Computed values

Formula, Case, Functional, Remark, Result
single adatom of Mo on the Ru(0001) substrate capped with one pseudomorphic Pd layer, -, transition-state theory on r2SCAN+rVV10, "not checked against measurements; functionals disagree on its spin; the added element's arrangement is assumed; only a scale, as the barrier is under 3 kT", adatom hop rate per path along the easy diffusion direction at 25 °C 1.2e+11 s⁻¹; adatom hop rate per path along the easy diffusion direction at 100 °C 1.9e+11 s⁻¹; adatom hop rate per path along the easy diffusion direction at 250 °C 3.3e+11 s⁻¹; adatom hop rate per path along the easy diffusion direction at 400 °C 4.4e+11 s⁻¹
"Br2/α-Al2O3(0001) adsorption system, fluorinated surface with 15.3 bridging fluorine atoms/nm²", "non-dissociative adsorption, θ = 0.73 nm⁻²", r2SCAN+rVV10, not checked against measurements, binding energy to the surface (negative if bound) -0.21 eV